Simulation summary

At the PBEsol level, lanthanum incorporated on the magnesium sublattice (La_Mg) in Zn₂MgO₃ (space group Pmm2) (1/8 substitution) shows a substitutional energy of -0.26 eV.
According to rVV10, hafnium incorporated on the antimony sublattice (Hf_Sb) in trigonal Ge₂Sb₂Te₅ (1/8 substitution) has a substitutional energy of -1.11 eV.
At the SCAN level, tantalum incorporated on the titanium sublattice (Ta_Ti) (site 2 of 3) in TiSiC₂ (space group P3m1) (1/9 substitution) (remark: doubtful: it includes the strain energy of another functional's geometry) shows a substitutional energy of 0.95 eV.
According to MACE-MPA-0 (machine-learned potential), germanium incorporated on the gallium sublattice (Ge_Ga) in GaIn₂Te₂Se (space group P3m1) (1/4 substitution) has a substitutional energy of 0.37 eV.